According to r2SCAN+rVV10, a surface Al atom (bonded to 3 O, and to C of the adsorbate; 0.5 Å above the adsorbate-free surface's top heavy atom) beside reacted ZnEt2 (split into C2H5Zn (on O) and C2H5 (on Al)) on bare α-Al2O3(0001) (coverage 0.73 per nm²) (remark: other products may be lower) has a minimum bond distance r_min(Al–O) of 1.74 Å, a d_max(Al–O) of 1.83 Å and an Al–C bond length to the adsorbate of 1.97 Å.